Calculated properties

crystal & symmetry & method & remark & formation energy referenced to the I$\bar{4}$m2 phases of LuCuCoP$_{2}$ and LuCuCoAs$_{2}$ [meV atom⁻¹] \\
\hline
Lu$_{2}$Cu$_{2}$Co$_{2}$As$_{3}$P & C2 & DFT-r2SCAN & doubtful: the cell and its end members may not have kept one structure & 2.455 \\